At the DFT (r2SCAN) level, near-interfacial V_O in an amorphous Al2O3/InGaZn4O7 bilayer, both layers amorphous (z = 3.0 Å into a-Al2O3 (z = 0 at interface 1), bonding neighbors: 3 Al) (remark: one site in one model; one charge is only metastable; includes a wider rearrangement of the stack; not converged with the cell's size; the same calculation in HSE06 missed its lab check) shows an ε(+1/0) − E_VBM, a-InGaZn4O7 of 1.77 eV.
At the DFT (r2SCAN) level, near-interfacial V_O defect containing 2 added H atoms, a-HfO2 on a-InGaZn4O7 (0.9 Å into the a-InGaZn4O7 from interface 2) (remark: one site in one model; a metastable level in HSE06; the glass itself may hold the carrier; a nearby site is lower; a lower state of another sort isn't counted; the same calculation in HSE06 missed its lab check) shows an ε(+1/0) − E_VBM, a-InGaZn4O7 of 0.75 eV.